{"compound": "hydrogen-terminated (111) diamond surface strained by −1%", "method": "HSE06 hybrid DFT", "vacuum level relative to the conduction band minimum [eV]": -1.61}
{"compound": "functionalized diamond (111) (θ_H = θ_NH₂ = θ_OLi = 1/3)", "method": "VASP (HSE06)", "vacuum level relative to the conduction band minimum [eV]": -3.54}
{"compound": "C-face 3C-SiC(111) terminated with 1/3 CN, 1/3 H and 1/3 SiH₃ under +2.6% strain", "method": "Our DFT code (r2SCAN)", "vacuum level relative to the conduction band minimum [eV]": 5.82}